r2SCAN meta-GGA run on zinc-blende gallium arsenide, V_As-N_As pair, net charge -1 e (remark: such values missed their lab check; one k-point can split like atoms by about 0.3 eV) finished: initial-state As 3d binding-energy shift from the perfect crystal (one atom 3.1 Å from the defect's centre) = -0.12 eV, initial-state As 3d binding-energy shift from the perfect crystal (one atom 3.2 Å from the defect's centre) = -0.18 eV, initial-state As 3d binding-energy shift from the perfect crystal (mean over 2 atoms 3.4 Å from the defect's centre) = -0.33 eV, initial-state As 3d binding-energy shift from the perfect crystal (one atom 4.4 Å from the defect's centre) = -0.21 eV, initial-state As 3d binding-energy shift from the perfect crystal (one atom 4.5 Å from the defect's centre) = -0.33 eV, initial-state As 3d binding-energy shift from the perfect crystal (one atom 4.9 Å from the defect's centre) = -0.23 eV